First-principles data

HISS+SOC gives Ta$_{3}$RhPt$_{2}$ (space group P4/mmm, No. 123) a calculated energy gap of 0.0 eV. HSE06 gives NbTaC$_{2}$ (space group P4mm, No. 99) a calculated energy gap of 0.0 eV. r²SCAN+rVV10 gives NiRh$_{3}$Al$_{8}$ (space group Pm$\bar{3}$m, No. 221) a calculated energy gap of 0.0 eV. HSE06+D3(BJ) gives Sn$_{2}$ZrSe$_{6}$ (space group R$\bar{3}$, No. 148) a calculated energy gap of 0.6 eV. WC gives rhombohedral RbK4AuAs2 (space group R-3m, rhombohedral) (in the RbK4AuSb2 lattice) a calculated energy gap of 0.2 eV. SCAN predicts that IrCd2 (space group Fm-3m) (on the lattice of IrIn2) has a calculated energy gap of 0.0 eV. HSE12s gives TaPO$_{5}$ (space group P4/nmm, No. 129) (external pressure of 10 GPa) a calculated energy gap of 5.6 eV. evGW0@PBEsol gives C$_{2}$Cl$_{4}$S$_{2}$ (space group P2$_{1}$/c, No. 14) (external pressure of 3 GPa) a calculated energy gap of 5.0 eV. r²SCAN+SOC gives TaTiW8 (space group P-1) a calculated energy gap of 0.0 eV. r²SCAN50 predicts that Ga$_{2}$S$_{2}$Te (space group I4$_{1}$md, No. 109) has a calculated energy gap of 5.5 eV. HSE06 predicts that pyrochlore Lu$_{2}$Ti$_{2}$O$_{7}$ (space group Fd$\bar{3}$m, No. 227) (-0.5% (001) biaxial strain) has a calculated energy gap of 4.3 eV. HSE06 predicts that TaWMo$_{4}$ (space group Cmmm, No. 65) (-1% (010) biaxial strain) has a calculated energy gap of 0.0 eV. LDA gives NbPtCuAl (space group F-43m) a calculated energy gap of 0.0 eV. PBEsol+D3+SOC gives Mg2SSe (space group R-3m) (-1% biaxial strain in the (0001) plane) a calculated energy gap of 1.8 eV. HISS+SOC gives ZrTa$_{3}$C$_{4}$ (space group Pm$\bar{3}$m, No. 221) a calculated energy gap of 0.0 eV. optB88-vdW gives GaAl2B2N5 (space group Cm) (+5.4% shear strain between [001] and [010]) a calculated energy gap of 3.2 eV. rVV10 gives TiSn$_{2}$Se$_{6}$ (space group C2/m, No. 12) a calculated energy gap of 0.0 eV. HSE06+D3(BJ) gives GaAlSb$_{2}$S$_{6}$ (space group R3m, No. 160) a calculated energy gap of 0.8 eV. MGGAC predicts that Na$_{2}$Mg$_{2}$PSb (space group P4mm, No. 99) has a calculated energy gap of 1.9 eV. HISS+SOC predicts that SrMgAgSi$_{2}$ (space group I$\bar{4}$m2, No. 119) has a calculated energy gap of 0.0 eV. HSE06 predicts that α-Sn (space group Fd$\bar{3}$m, No. 227) (-2% [110] uniaxial strain) (remark: doubtful) has a calculated energy gap of 0.3 eV. In experiments on unstrained Sn (α, Fd-3m), the band gap is 0.0 eV (300 K). LDA gives orthorhombic Ag$_{3}$Sn a calculated energy gap of 0.0 eV. When Ag3Sn (Pmmn) is measured, the band gap is 0 eV (a metal, no gap). r²SCAN+SOC gives Ta$_{3}$Te$_{4}$ (space group P6$_{3}$/m, No. 176) a calculated energy gap of 0.0 eV. HSE06 predicts that rhombohedral KNbO3 (space group R3m) has a calculated energy gap of 3.7 eV.